{"compound": "TaW3N6", "space_group": "P63/mcm, No. 193", "method": "r2SCAN", "density ρ [g/cm³]": 12.14, "decomposition energy (negative if stable) [meV atom⁻¹]": -33, "atomization energy per atom [eV per atom]": 6.84, "total DOS at the Fermi energy [per eV per atom]": 0.15}
{"compound": "Bi2ZnO4", "space_group": "Pnma, No. 62", "method": "r2SCAN+rVV10", "density ρ [g/cm³]": 8.28, "decomposition energy (negative if stable) [meV atom⁻¹]": 98, "atomization energy per atom [eV per atom]": 3.90}